compound  space group  system  method  electronic DOS in a window of about ±0.2 eV centered on the Fermi energy [states/eV per atom]
rhombohedral Ti₂InN  R-3m  (11-20) slab, 4.6 Å thick film  r2SCAN  0.502
orthorhombic CoCuInBi  Pmc2₁  (010) slab, 16.4 Å thick film  r2SCAN  0.739
monoclinic Ba₂Sr₈Mg  C2/m  (110) slab, 6.1 Å thick film  r2SCAN+SOC  1.458
rhombohedral Y₄Zn₃Sn  R-3m  (10-10) slab, 7.3 Å thick film  WC  0.934